DFT results

compound; space group; theory; remark; energy of mixing from Sr2ZrNbO6 and Pb2ZrNbO6 in the P4/m structure [meV/atom]
monoclinic NbO6PbSrZr; #10; GGA-PBE; doubtful: it includes the strain energy of another functional's geometry; 1.924